First-principles data

Q: What does PBEsol give for O3ScY (space group R-3c, #167) (using the ScLuO3 cell parameters)?
A: The mean nearest-neighbour (NN) spacing is 1.986 Å and the mean Y-site bond distance (CN = 6) is 2.184 Å.

Q: What does PBE+U+D4 give for AuCuO2Rb2 (space group C2/m, #12)?
A: The Debye temperature from elastic constants is 137.8 K.

Task: estimate the PBE result for indium (In) (space group Im-3m, #229).
Answer: average DOS within approximately ±0.2 eV of the Fermi level 0.474 states/eV per atom, average vF 14.32 10⁵ m/s, second-order elastic constant C11 34.25 GPa, second-order elastic constant C12 34.55 GPa and second-order elastic constant C44 9.29 GPa

Q: What does PBEsol give for MoPb2 (space group P6422, #181) (uniaxially strained by -1.5% along [1-100])?
A: The elastic strain energy is 1.875 meV/atom and the σ (uniaxial, tension positive) is -1.835 GPa.

Q: What does r²SCAN give for CuS (space group P42/mmc) (+1.5% uniaxial strain along [110])?
A: The average DOS within approximately ±0.2 eV of the Fermi level is 0.387 states/eV per atom, the average vF is 6.284 10⁵ m/s, the elastic strain energy is 0.015 meV/atom and the σ (uniaxial, tension positive) is 0.023 GPa.

Task: estimate the CHGNet 0.3.0 (machine-learned potential) result for Sr2MnO4 (space group I4/mmm) (-0.8% biaxial strain in the (001) plane).
Answer: elastic strain energy 0.744 meV/atom and average in-plane stress (σxx + σyy)/2 (tensile > 0) -1.122 GPa

Measurements on CaTiO3 (perovskite, orthorhombic (Pcmn), Pnma) find a density of 4.0439 g/cm³ (298 K, X-ray diffraction).
Q: What does r²SCAN give for calcium titanate (CaTiO3) (space group Cmcm, #63)?
A: The lattice parameter a is 7.615 Å, the cell length b is 7.691 Å, the c is 7.683 Å, the ρ_calc is 4.013 g/cm^3, the mean nearest-neighbour (NN) spacing is 2.044 Å and the d_min(Ti–any atom) is 1.951 Å.

Task: estimate the PBE result for ordered Ge1.5Si1.5N4 (space group P-6, #174) (+1.5% equibiaxial strain in (0001)).
Answer: elastic strain energy 7.086 meV/atom and average in-plane stress (σxx + σyy)/2 (tensile > 0) 6.604 GPa